Computed values

When P2-NaCoO2 in P63/mmc is calculated with r2SCAN meta-GGA, the volume is 9.3 A^3/atom. When TlFeCl4 in P21/m is calculated with r2SCAN+U+rVV10, the volume is 27.7 A^3/atom. When Co2NiPd in P4/nmm is calculated with a learned potential, on a structure that the potential relaxed and DFT didn't, the mean atomic volume of the structure optimised with a machine-learned potential and not with DFT is 11.89 A^3/atom, the energy of formation ΔE_f from a machine-learned interatomic potential at the geometry optimized with that potential rather than DFT is 0.008 eV atom⁻¹ and the energy relative to competing phases from a machine-learning potential, on a geometry optimized with the potential but not with DFT is 41 meV atom⁻¹. We ran r2SCAN meta-GGA on Mo2Al3Si in C2 and found that its mass density is 5.69 g/cm3, its ΔE vs. competing phases is 83 meV atom⁻¹, its atomization energy per atom is 4.76 eV atom⁻¹ and its N(E_F) is 0.34 per eV per atom.